| formula | symmetry | case | theory | remark | surface formation energy [J/m^2] |
|---|---|---|---|---|---|
| MgSc4Ag5 | P4/mmm | (110) surface, 9.4 Å film | HSE06 | doubtful: it includes the strain energy of another functional's geometry | 1.1 |